DFT results

r2SCAN+D3(BJ) predicts that orthorhombic ClSY (space group Pmmn) has a volume of 26.5 Å³ per atom.

r2SCAN+rVV10 predicts that orthorhombic OSe2SiSr (space group P212121) has a volume of 23.0 Å³ per atom.

rev-vdW-DF2 predicts that trigonal S2Se4Ti3 (space group P3m1) has a formation energy of -1.26 eV per atom.

r2SCAN+D3(BJ)+SOC predicts that monoclinic C2F3N (space group P21/c) (under 1.5 GPa pressure) (remark: doubtful) has an electron effective mass of 2.95 electron masses.

DFT-PBEsol gives tetragonal AlCFeNi2 (space group P4/mmm) a volume of 10.3 Å³ per atom.

rev-vdW-DF2 gives monoclinic Al3AsS2Se (space group Cm) a density of states within about 0.2 eV of the Fermi level of 0.400 states/eV per atom.

revPBE0 gives orthorhombic PS3Tl (space group Immm) an onset of strong absorption (10 per μm) of 4.355 eV, a reflectance at 589 nm of 15.66 %, a refractive index at 589 nm of 2.310, an extinction coefficient at 589 nm of 0.000, a refractive index at 193 nm of 3.234 and an extinction coefficient at 193 nm of 1.411.

DFT-PBEsol gives TiMnFe4 (space group F-43m) a magnetic moment of 1.60 μB per atom.